| crystal | functional | result |
|---|---|---|
| NiO(100)/SnSe(010) (Cmcm) junction | r2SCAN+rVV10 | work of separation 0.998 J/m^2; smallest cross-interface atomic separation 2.67 Å; interface dipole potential step ΔV 0.576 eV |
| SrY2O4(001) on top of CaO(100) | r2SCAN+rVV10 with HSE06 band edges | VBO (SrY2O4 relative to CaO) -0.298 eV; CBO (SrY2O4 relative to CaO) -0.309 eV |